ordered Ge0.25Sn0.75S1.75Se0.25 (P3m1) | PBE+D3(BJ) | orientationally averaged effective hole mass (harmonic average) 0.828 mₑ
NaBrF (I4/mmm) | DFT-LDA | orientationally averaged effective hole mass (harmonic average) 1.038 mₑ
Te2MoO9 (Cmmm) | DFT-LDA (remark: doubtful) | orientationally averaged effective hole mass (harmonic average) 1.527 mₑ
Mo4S7Se (P3m1), at 2 GPa | GLLB-SC | orientationally averaged effective hole mass (harmonic average) 0.841 mₑ
ordered Ge1.5Si1.5N4 (Cc), +2% biaxial strain in the (100) plane, other dimensions held | DFT (PBE) (remark: doubtful) | orientationally averaged effective hole mass (harmonic average) 1.582 mₑ
MnHfO3 (R3c), -0.75% biaxial strain in the (0001) plane | DFT (PBE) (remark: doubtful) | orientationally averaged effective hole mass (harmonic average) 6.293 mₑ
ordered In0.25Ga0.75P0.5As0.5 (Pmm2) | DFT (PBEsol) | orientationally averaged effective hole mass (harmonic average) 0.110 mₑ
LaBi3O8 (Cm), +3% biaxial strain in the (100) plane | DFT (PBEsol) | orientationally averaged effective hole mass (harmonic average) 2.555 mₑ | strain energy 14.89 meV atom⁻¹ | mean in-plane stress σ_∥ (positive = tensile) 5.178 GPa
TiO2-II, -1.5% biaxial strain in the (010) plane | mBJ | orientationally averaged effective hole mass (harmonic average) 1.481 mₑ; vs measured: unstrained TiO2 (anatase, I41/amd): hole mass 0.8 m_e
HP3-SiS2 | rev-vdW-DF2 | orientationally averaged effective hole mass (harmonic average) 1.042 mₑ
Cs2BaSi4 (Ima2) | r2SCAN+D4 (remark: doubtful) | orientationally averaged effective hole mass (harmonic average) 1.489 mₑ
marcasite FeS2 (Pnnm), +1.6% uniaxial strain along [001], other dimensions held | DFT (PBE) (remark: doubtful) | orientationally averaged effective hole mass (harmonic average) 1.560 mₑ
Lu2S3 (R-3c), -1% uniaxial strain along [11-20] | DFT (PBEsol) | orientationally averaged effective hole mass (harmonic average) 0.493 mₑ | strain energy 0.547 meV atom⁻¹ | σ_uniaxial (tensile > 0) -0.692 GPa
anatase-type SnO2 | DFT (PBE) | orientationally averaged effective hole mass (harmonic average) 3.723 mₑ
BaPbHf2O6 (Pmm2) | DFT (PBE) (remark: doubtful) | orientationally averaged effective hole mass (harmonic average) 1.638 mₑ
GaScO3 (R3), on the lattice of GaAlO3 | DFT (PBEsol) (remark: doubtful) | orientationally averaged effective hole mass (harmonic average) 2.362 mₑ